- non-crystalline In-Ga oxide of metal composition In:Ga = 2:1, In atom (bonded to 5 O; 3.46 Å from the defect) at interstitial H (charge +1; as a hydroxyl; nearest metals Ga at 2.4 Å, In at 2.6 Å, Ga at 2.9 Å, In at 2.9 Å and In at 3.1 Å): HSE06 on r²SCAN geometries (remark: such values missed their lab check, which had only other elements; a learned potential made the glass) indium-115 quadrupolar coupling C_Q 241 MHz
- reactant-complex minimum on the gas-phase potential energy surface for the silylation AlF3 + Si2Cl6 → Al(SiCl3)F2 + SiCl3F, singlet: ωB97X-D3(BJ) ΔS with respect to the free reactants at 298 K and 1 bar -151.2 J/(mol K), Al···Cl separation in the additional bonding contact between the reactants 2.39 angstrom, Al-Cl MBO (additional reactant–reactant bond) 0.47, total Hirshfeld charge of the reactant 1 fragment -0.28 e
- hexagonal lanthanum(III) oxide, complex formed by substitutional nitrogen on the oxygen site and substitutional germanium on the lanthanum site, in its lowest form at each charge: HSE06 (remark: not checked against measurements) charge-state transition level (2+/0) referenced to the VBM 2.05 eV, pressure coefficient of ε(+2/0) − E_V -3 meV/GPa, pressure derivative of the (+2/0) level depth below the conduction-band minimum 8 meV/GPa
- β-phase Ga2O3(-201) with an amorphous Al2O3 overlayer, O atom (bonded to 2 Al at 1.80 to 1.83 Å and 1 Ga at 1.95 Å; 2.6 Å from the defect's centre; 1.2 Å into the amorphous Al2O3 from the interface) at an O vacancy (charge 0; 0.8 Å into the β-Ga2O3 from the interface) in a stack: HSE06 (remark: one small model of the interface; the glass has partly ordered) ground-state intrinsic atomic orbital (IAO) charge on the oxygen atom -0.83 e
- reaction Ru(CH2CHCHCH2)(PhEt)* → Ru(CH2CHCHCH2)* + PhEt* on Ru(0001) precovered with 5.0 O per nm², 1.59 nm² cell, PhEt: ethylbenzene: r²SCAN+rVV10//rev-vdW-DF2 (remark: the same calculation in rev-vdW-DF2 missed its lab check on clean surfaces' barriers) transition-state level on the energy profile, with the gas-phase reactant as zero -2.96 eV, transition-state energy relative to that on the clean surface, both referenced to the gas phase 0.86 eV
- non-crystalline In-Ga oxide of metal composition In:Ga = 3:1, O atom (bonded to 2 In and 2 Ga at 1.96 to 2.26 Å), defect-free, quenched sample 5: r2SCAN (remark: such values missed their lab check; a learned potential made the glass; the sign means little, as η is near 1) electric quadrupole coupling constant C_Q of the O-17 nucleus -2.71 MHz, EFG asymmetry parameter η 0.93
- O-vacancy complex with 2 N in place of 2 neighboring O, near the interface between amorphous Al2O3 and the amorphous InGaZn4O7 beneath it, 0.1 Å into the amorphous Al2O3 from interface 1: HSE06 (remark: one site in one model; involves a charge at which two N have bonded as N2 or its anion) net spin magnetic moment in charge state +6 0.00 μB
- O vacancy with added H near the interface of monoclinic HfO2(001) on amorphous SiO2, 2.0 Å into the amorphous SiO2 from interface 1: r2SCAN (remark: one site in one model; a metastable level in HSE06; includes a wider rearrangement of the stack; the same calculation in HSE06 missed its lab check) 0/-1 transition energy with respect to the valence-band top of monoclinic HfO2 2.99 eV
- Si-Ge bond breaking by acid hydrolysis (H3O⁺, aqueous) in the Si(OH)3-GeH3 cluster model of SiGe, 3 further explicit waters, etchant at 1 mol/L, associative path: ωB97M-V/C-PCM//B3LYP-D4 (remark: this method missed its lab check; the change with temperature is unreliable; probably too high, as the hydronium must stay beside the bond; ωB97M-V's barriers for Ge and SiGe are far above those from measured etch rates) per-bond log10 TST rate (rate in s⁻¹) for 1 M etchant at T = 80 °C -9.8, per-bond log10 TST rate (rate in s⁻¹) for 1 M etchant at T = 160 °C -7.6
- aqueous conversion of [Fe(C2H8N2)2(H2O)2]²⁺ (octahedral, quintet, ligand bound by 4 amine N) to [Fe(C2H8N2)2(H2O)]²⁺ (trigonal bipyramidal, quintet, ligand bound by 4 amine N), balanced by liquid water; ligand, in any protonation state: ethylenediamine: ωB97M-V/SMD//B3LYP-D4 with no outer waters (remark: not checked against measurements) standard free energy change ΔG° at 25 °C 13.2 kJ mol⁻¹
- OsAl (space group Pm-3m, No. 221), free-standing 3.03 nm thick (111) film, 35 atomic layers, both faces Al-terminated, 300 K, current along [10-1]: RPBE on rescaled r²SCAN geometries (remark: not checked against measurements) conductance per unit width in the ballistic limit (Fermi energy shifted by -0.2 eV) 35.9 G₀/nm, conductance per unit width in the ballistic limit (Fermi energy shifted by -0.1 eV) 36.6 G₀/nm, conductance per unit width in the ballistic limit (Fermi energy shifted by +0.1 eV) 30.8 G₀/nm, conductance per unit width in the ballistic limit (Fermi energy shifted by +0.2 eV) 29.5 G₀/nm
- gas-phase ligand exchange between SiF2(CH3)2 and Al(CH3)3 to form SiF(CH3)3 and Al(CH3)2F: transition-state theory with Eckart tunneling on PBE0-D3(BJ)//ωB97X-D3(BJ) (remark: not checked against measurements) log10(k_∞/cm³ molecule⁻¹ s⁻¹) at 100 °C -23.7, log10(k_∞/cm³ molecule⁻¹ s⁻¹) at 200 °C -22.0, log10(k_∞/cm³ molecule⁻¹ s⁻¹) at 300 °C -20.8, log10(k_∞/cm³ molecule⁻¹ s⁻¹) at 400 °C -19.9
- beta-carborundum, substitutional iron on the silicon site, 3C polytype, charge +2, spin 1, about Td symmetry, nucleus: Fe with 4 C at 1.91 Å, part of the defect and with the most spin: PBEsol on HSE06 geometries (remark: transition-metal guests' couplings missed their lab check; may be spin-contaminated; the orbital term is left out, and may be large) isotropic hyperfine constant a of iron-57 -8.49 MHz, ⁵⁷Fe dipolar hyperfine parameter A_dip (A∥ = A_iso + 2A_dip) 0.00 MHz
- interstitial C at a Σ5 (310)[001] symmetric tilt grain boundary in Cu3Au-structured Al3Sc, one solute atom per 1.06 nm²: RPBE (remark: not checked against measurements) Δ(2γ_int) per solute atom in the Rice-Wang model, solute in the as-cleaved position (negative = embrittling) -0.07 eV
- unmodified nickel (111), ordered monolayer of the thiol C12H10S (R-SH → RS* + ½ H2, R = biphenyl-4-yl), 3.85 molecules per nm², 2 per cell: BEEF-vdW on rev-vdW-DF2 geometries (remark: not checked against measurements) reaction energy per molecule relative to the uncoated surface and gas-phase molecules (negative = favorable) -1.67 eV, work function of the bare surface 5.27 eV
- α-AlF3(01-12) with one extra AlF3 formula unit, reaction Al(OH)2* + F* → AlF(OH)2(g) at the added Al atom (originally bonded to 5 F), 1.92 nm² cell: rev-vdW-DF2//r²SCAN+rVV10 (remark: not checked against measurements) etch product desorption energy 3.61 eV
- gas-phase abstraction Pt(CH3)2(cod) + O → Pt(CH2)(CH3)(cod) + OH, cod: 1,5-cyclooctadiene: ωB97X-D3(BJ) entropy of reaction at 298 K and 1 bar 30.1 J/(mol K), ΣZPE(products) − ΣZPE(reactants) -12.3 kJ mol⁻¹
- indium gallium zinc oxide (space group P2/m, No. 10), complex formed by a missing oxygen atom and a zinc-on-gallium antisite defect, Ga and Zn ordered in rows, charge 0, spin 1/2, on the O site with 2 Ga and 2 Zn at a mean 1.99 Å, about Cs symmetry: PBEsol on HSE06 geometries (remark: this charge is never the stable one) total gallium spin population 0.05 electrons, total indium spin population 0.04 electrons, total oxygen spin population 0.45 electrons, total zinc spin population 0.45 electrons
- (CH3)3CNH2 adsorbed on F-precovered Mo(110) with 10.7 F atoms per nm², 1.12 nm² cell: rev-vdW-DF2 (remark: the layer rearranges into a higher form than its reference, and a lower one may exist; the layer has a lower arrangement that the search missed) minimum bond length from adsorbed-species nitrogen to surface molybdenum 2.32 angstrom, maximum C-C bond length within the adsorbate 1.54 angstrom, r(C–N) within the adsorbate 1.52 angstrom
- Al(N(CH3)2)2(Me-amd) adsorbate on the (Al,Ni)-terminated NiAl(110) slab, Me-amd: N,N'-dimethylacetamidinate: detailed balance with unit sticking on rev-vdW-DF2 (remark: this method missed its lab check on binding energies) lg(k_des/s⁻¹) at T = 200 °C -0.1
- gaseous Mg(EtCp)(NH2), name: amido(ethylcyclopentadienyl)magnesium: ωB97M-V//ωB97X-D3(BJ) (remark: the ion is at best metastable) Mg 3s character of the excess-electron orbital in the relaxed anion 52 %, proportion of the added electron's orbital lying outside the occupied shells of the free atoms at the optimized anion geometry 38 %, r_rms of the extra electron's orbital in the relaxed anion 3.2 angstrom
- second intermediate in the aqueous cleavage of the Si-O bond of Si(OH)3-OC2H5 (a cluster model of deposited SiO2) by water, 3 further explicit waters, in pure water, associative path; at this point: adduct: B3LYP-D4/C-PCM Si-O bond distance (bond to the leaving group) 1.771 angstrom
- uncoated MgO(100) substrate, ordered monolayer of the amine C12H27N (R-NH2 → RNH2*, R = dodecyl), 4.55 molecules per nm², 2 per cell: optB88-vdW on rev-vdW-DF2 geometries (remark: not checked against measurements) reaction energy per molecule relative to the uncoated surface and gas-phase molecules (negative = favorable) -2.05 eV
- bare Pt(111), N atom (bonded to 3 H, and to Pt of the surface) of intact adsorbed NH3, coverage 0.94 per nm²: PBEsol ΔSCF on r²SCAN+rVV10 geometries (remark: not checked against measurements) shift in N 1s core ionisation energy (binding energy plus adsorbate-free surface work function) relative to nitrogen attached to 3 H in NH3 gas 0.34 eV